DFT results

DFT (r2SCAN) predicts that an added Os atom in NbB2 in P6/mmm (having taken the site of one B, which it pushed off) has a local magnetic moment on Os of 0 μB, a trace of the relaxation volume tensor of 25.5 Å^3 and a shortest osmium-boron distance of 1.99 Å. optB86b-vdW on r2SCAN geometries predicts that a substitutional Os dopant (Os_Au) in Au in Fm-3m, No. 225 has a local magnetic moment on Os of 0 μB.